DFT results

According to r2SCAN, Cd₂Hg₃Se₅ in R3m (remark: without LO-TO splitting) has a highest zone-center phonon frequency of 186 cm-1. According to CAM-B3LYP, Al₃In₂PAs₄ in I-4m2 (at a pressure of 4 GPa) has a calculated smallest direct gap of 4.598 eV. At the optPBE-vdW level, KLiSe in P-6m2 shows a lowest optical phonon at the zone centre (negative if imaginary) of 104.9 cm⁻¹. According to PBEsol, TlMgBiBr6 in P312 has a bulk modulus of 16 GPa.